r2SCAN+rVV10 run on Ra4Bi2O (space group No. 107) finished: density = 7.84 g/cm³, energy above competing phases = -64 meV/atom, cohesive energy = 3.66 eV/atom
r2SCAN meta-GGA run on Ag2GeSeS2 (space group No. 9) finished: density = 5.11 g/cm³, cohesive energy = 3.28 eV/atom
r2SCAN+rVV10 run on ZnSnSb2 (space group No. 122) finished: density = 5.72 g/cm³, energy above competing phases = -41 meV/atom, cohesive energy = 2.77 eV/atom; vs measured: density 5.752 g/cm³ (chalcopyrite, X-ray)
r2SCAN meta-GGA run on CuAl3P2Se2 (space group No. 115) finished: density = 3.60 g/cm³, energy above competing phases = 6 meV/atom, cohesive energy = 4.06 eV/atom
r2SCAN meta-GGA run on HfTa2N (space group No. 129) finished: density = 15.25 g/cm³, energy above competing phases = 60 meV/atom, states at Fermi level = 0.57 per eV per atom
r2SCAN meta-GGA run on RuIn3 (space group No. 136) finished: density = 8.22 g/cm³, energy above competing phases = -241 meV/atom, cohesive energy = 3.62 eV/atom
r2SCAN meta-GGA run on Cu3TaTe4 (space group No. 215) finished: density = 6.92 g/cm³, energy above competing phases = -92 meV/atom, cohesive energy = 3.91 eV/atom
r2SCAN meta-GGA run on In2TeS4 (space group No. 12) finished: density = 4.38 g/cm³, energy above competing phases = 72 meV/atom
rev-vdW-DF2 run on Cs2CuO2 (space group No. 139) finished: density = 4.68 g/cm³, energy above competing phases = 16 meV/atom, states at Fermi level = 0.75 per eV per atom
DFT (PBEsol) run on rock-salt ThN (space group No. 225) finished: density = 12.15 g/cm³, energy above competing phases = -124 meV/atom, states at Fermi level = 0.51 per eV per atom; vs measured: density 11.9 g/cm³
r2SCAN meta-GGA run on Na5ReO6 (space group No. 12) finished: density = 4.65 g/cm³, energy above competing phases = -115 meV/atom, cohesive energy = 4.41 eV/atom
r2SCAN+U run on Fe17O18 (space group No. 2) finished: density = 5.67 g/cm³, energy above competing phases = 32 meV/atom
DFT-LDA run on NiAuBi2 (space group No. 164) finished: density = 13.13 g/cm³, energy above competing phases = -3 meV/atom, states at Fermi level = 0.46 per eV per atom
r2SCAN meta-GGA run on HfCoGa2 (space group No. 107) finished: density = 10.54 g/cm³, energy above competing phases = -27 meV/atom, cohesive energy = 4.67 eV/atom, states at Fermi level = 0.41 per eV per atom
r2SCAN+rVV10 run on MoIn4 (space group No. 229) finished: density = 7.27 g/cm³, cohesive energy = 3.35 eV/atom, states at Fermi level = 0.07 per eV per atom
r2SCAN meta-GGA run on In2HfO5 (space group Pnma) finished: density = 7.91 g/cm³, energy above competing phases = 109 meV/atom, cohesive energy = 5.64 eV/atom
rev-vdW-DF2 run on Mo3N2 (space group No. 12) finished: density = 9.39 g/cm³, energy above competing phases = 51 meV/atom, states at Fermi level = 0.30 per eV per atom
r2SCAN meta-GGA run on Li2ZrN2 (space group No. 164) finished: density = 4.37 g/cm³, energy above competing phases = -114 meV/atom, cohesive energy = 5.00 eV/atom
r2SCAN+U run on CuGa2O4 (space group No. 141) finished: density = 6.20 g/cm³, energy above competing phases = 51 meV/atom; vs measured: CuGa2O4 (spinel, Fd-3m): density 6.17 g/cm³ (X-ray density)
r2SCAN+rVV10 run on anti-K2NiF4-type Sr4Sb2O finished: density = 4.78 g/cm³, energy above competing phases = -77 meV/atom, cohesive energy = 4.15 eV/atom
r2SCAN meta-GGA run on Ca7Pb3N2 (space group No. 65) finished: density = 5.25 g/cm³, energy above competing phases = -38 meV/atom, cohesive energy = 3.64 eV/atom, states at Fermi level = 0.11 per eV per atom
r2SCAN meta-GGA run on MgAl2O4 (space group No. 11) finished: density = 3.57 g/cm³, energy above competing phases = 121 meV/atom, cohesive energy = 6.03 eV/atom; vs measured: MgAl2O4 (Fd-3m): cohesive energy 6.101 eV per atom; MgAl2O4 (spinel, Fd-3m): density 3.6 g/cm³ (298 K)
r2SCAN+rVV10 run on ordered MoSe0.5S1.5 (space group No. 156) finished: density = 5.44 g/cm³, energy above competing phases = 7 meV/atom, cohesive energy = 4.91 eV/atom
r2SCAN meta-GGA run on MnIrSi (space group No. 62) finished: density = 10.71 g/cm³, energy above competing phases = -122 meV/atom, cohesive energy = 5.72 eV/atom, states at Fermi level = 0.05 per eV per atom
r2SCAN meta-GGA run on V3B4 (space group Immm) finished: density = 5.51 g/cm³, energy above competing phases = 6 meV/atom, cohesive energy = 6.39 eV/atom, states at Fermi level = 0.38 per eV per atom; vs measured: density 5.427 g/cm³ (X-ray density)
r2SCAN+rVV10 run on Fe5GeB2 (space group No. 140) finished: density = 7.62 g/cm³, energy above competing phases = 34 meV/atom, cohesive energy = 5.33 eV/atom, states at Fermi level = 0.47 per eV per atom
r2SCAN meta-GGA run on PbAl2O4 (space group No. 40) finished: density = 5.42 g/cm³, energy above competing phases = 6 meV/atom, cohesive energy = 5.77 eV/atom; vs measured: PbAl2O4 (P21): density 5640 kg/m³
r2SCAN meta-GGA run on LaIrSi3 (space group No. 107) finished: density = 7.60 g/cm³, energy above competing phases = -60 meV/atom, cohesive energy = 5.91 eV/atom, states at Fermi level = 0.31 per eV per atom
r2SCAN+U run on Cu2Mg3O5 (space group C2/m) finished: density = 4.58 g/cm³, energy above competing phases = 304 meV/atom
r2SCAN meta-GGA run on Zr2CO (space group No. 15) finished: density = 6.92 g/cm³, energy above competing phases = 45 meV/atom, cohesive energy = 7.40 eV/atom, states at Fermi level = 0.30 per eV per atom
r2SCAN+rVV10 run on Ba4Zn3Ga (space group No. 25) finished: density = 5.02 g/cm³, energy above competing phases = 4 meV/atom, cohesive energy = 2.38 eV/atom, states at Fermi level = 0.66 per eV per atom
r2SCAN+rVV10 run on Na2CdSnS4 (space group No. 82) finished: density = 3.26 g/cm³, energy above competing phases = 51 meV/atom, cohesive energy = 3.35 eV/atom